compound & space group & method & result \\
\hline
C$_{10}$H$_{16}$CoO$_{10}$ & P$\bar{1}$ & HSE & sizes of the largest moments within atomic spheres (Co) 2.64 μB \\
CaLaAgTeSe2 & Cmcm & r2SCAN+rVV10 & elastic constant (C11) 97.1 GPa; elastic constant (C12) 26.6 GPa; elastic constant (C13) 15.1 GPa; elastic constant (C22) 58.4 GPa; elastic constant (C23) 25.2 GPa; elastic constant (C33) 70.0 GPa \\